First-principles data

Formula	System	Theory	Remark	Result
interstitial nitrogen at the (211) twin boundary in C11b MoSi2	one solute per 0.85 nm² of boundary area	r2SCAN	not checked against measurements	minimum segregation energy over all sites, referenced to an interstitial site in bulk MoSi2 (negative = attractive) -2.26 eV
interstitial H at the coincidence interface of tetragonal MoSi2(110) with β-Si3N4(0001)	most stable interstitial site, one solute atom per 0.53 nm², matched at 3:1 surface cells, rotated by 29.9°, Si3N4 strained by 3.1% and 2.8%	r2SCAN	not checked against measurements; an idealized interface, with no sites tried inside the Si3N4	E_seg relative to a bulk MoSi2 interstitial site (negative = bound) -1.61 eV
O in an interstitial site at the coincidence boundary between MoSi2(110) (tetragonal) and SiC(111) (3C polytype, Si-terminated)	area per solute 0.71 nm², supercell with 4:9 surface cells, rotation angle 0.1°, in-plane strains in SiC of -2% and -2.3%	RPBE	not checked against measurements; an idealized interface, with no sites tried inside the SiC	minimum segregation energy over all sites, referenced to an interstitial site in bulk MoSi2 (negative = attractive) -4.13 eV
B in an interstitial site at the commensurate MoSi2(110)/TiN(111) interface, MoSi2 in its tetragonal form and TiN with N termination	area per solute 0.71 nm², supercell with 4:9 surface cells, rotation angle 0.1°, in-plane strains in TiN of 0.9% and 0.6%	r2SCAN	not checked against measurements; an idealized interface, with no sites tried inside the TiN	minimum segregation energy over all sites, referenced to an interstitial site in bulk MoSi2 (negative = attractive) -2.98 eV